First-principles data

Calculations on interstitial C near the Si₄O₅N₂/Si(001) interface (0.7 Å into the Si from interface 2, bonded to 1 H + 3 Si at charge +2, bonded to 3 Si at charge -2) with HSE06 (remark: one site in one model; the defect moves or rebonds away from this site; this method missed its lab check) yield a +1/0 CTL referenced to the VBM of amorphous Si₄O₅N₂ of 2.51 eV and an Ec − E(+1/0), amorphous Si₄O₅N₂ of 3.49 eV.